tetragonal Au5Ag4 (I4/mmm) by r2SCAN meta-GGA => formation energy -0.06 eV per atom
orthorhombic Fe3Au5 (Cmmm) by PET-OMat-S (machine-learned potential) => softest optical mode frequency at q = 0 (negative if unstable) 45.21 cm⁻¹
trigonal In5Ga3Se8 (P3m1), +2% uniaxial strain along [11-20], other dimensions held by HSE06@PBE => calculated band-gap energy 0.93 eV
HoNi3B2 (P6/mmm) by MGGAC (remark: not the ground state; doubtful) => density of states within about 0.2 eV of the Fermi energy 1.278 states/eV per atom
orthorhombic Na2TlInCl4 (Imma), on the lattice of Na2TlInBr4 by DFT (PBEsol) (remark: doubtful) => hole conductivity effective mass (directional harmonic mean) 2.003 m0
tetragonal LaCu2Ga2 (P4/nmm) by HSE12 => atomic volume 18.7 Å³ per atom
NiCu6 (C2/m), +1.5% uniaxial strain along [010], other dimensions held by DFT (PBEsol) => density of states within about 0.2 eV of the Fermi energy 0.436 states/eV per atom, energy relative to the unstrained structure 2.090 meV/atom, σ_uniaxial (tensile > 0) 3.861 GPa
Fe3Co3Pd4 (P3m1) by HSE06 hybrid DFT => density of states within about 0.2 eV of the Fermi energy 0.309 states/eV per atom, spin polarization ratio near the Fermi energy -25.85 %, maximum atom-resolved spin moment 3.471 μ_B
monoclinic C4H9NO4S (Pc) by r2SCAN+D4 => formation energy -0.64 eV per atom
rhombohedral lutetium oxide fluoride (R-3m) by HSE06 hybrid DFT => elastic constant C33 209.8 GPa, elastic constant C44 88.32 GPa, Poisson's ratio (Voigt–Reuss–Hill average) 0.299, polycrystalline longitudinal sound velocity 5.127 km/s, transverse acoustic velocity vT in polycrystalline form 2.743 km/s, Debye temperature (elastic) 392.6 K
trigonal NbV5 (P-3m1), +2% uniaxial strain along [0001] by HLE17 => calculated band-gap energy 0.00 eV
rhombohedral Ti2WCo6Ni3 (R3m) by r2SCAN meta-GGA => bulk elastic modulus 251 GPa
monoclinic BiTe2 (C2/m) by HSE06 hybrid DFT => calculated band-gap energy 0.33 eV
monoclinic Zn3SbI3 (Pm) by SG4 => formation energy -0.39 eV per atom
Cr2FeGaN (P4/mmm), +2.4% biaxial strain in the (001) plane by HSE06 hybrid DFT (remark: doubtful: the result may owe much to the strain of another method's geometry) => density of states within about 0.2 eV of the Fermi energy 0.205 states/eV per atom, spin polarization ratio near the Fermi energy -27.53 %
monoclinic LaYFe2CSi2 (Cm), +2.4% uniaxial strain along [010] by DFT (PBEsol) => atomic volume 16.1 Å³ per atom